[vdW-DF] tetragonal CsKRb₂I₂Br₂ (space group I4̄m2, no. 119): energy of mixing from CsRb3I2Br2 and CsK3I2Br2 in the I4/mmm structure = 3.421 meV/atom